DFT results

Q: What does DFT-HSE06 give for ordered AlSb0.5P0.5 [P-4m2]?
A: The calculated least direct gap is 1.24 eV.

Task: estimate the DFT-r2SCAN result for orthorhombic zinc germanium nitride.
Answer: energy of the cheapest swap of two unlike atoms 1.96 eV